Computed values

Crystal & Space group & Theory & E_form [eV per atom] \\
\hline
rhombohedral Na4Sn2Si3O12 & No. 167 & DFT (r2SCAN) & -2.44 \\
monoclinic SmZr2N3 & No. 12 & DFT (r2SCAN) & -1.87 \\
orthorhombic Sc3ZrGaSi2Te & No. 63 & DFT (r2SCAN) & -0.95 \\
orthorhombic CdBe2Se3 & No. 36 & hybrid DFT (HSE06) & -0.85 \\
monoclinic AgCuSiSe3 & No. 9 & r2SCAN+rVV10 & -0.31 \\
monoclinic MnFe5Si4 & No. 12 & DFT (r2SCAN) & -0.26 \\
cubic KBa7In4Nb4O24 & No. 215 & DFT (r2SCAN) & -2.79 \\
BaCaN & F-43m & r2SCAN+rVV10 & -0.71 \\
monoclinic Ca11ZnC24 & No. 6 & r2SCANh & -0.05 \\
monoclinic Li8Ba3Ca3Si4N12 & No. 5 & r2SCAN+rVV10 & -1.11 \\
defect chalcopyrite CdAl2Se4 & I-4 & r2SCAN+rVV10 & -0.95 \\
cubic LaFe7O12 & No. 204 & r2SCAN+U & -1.86 \\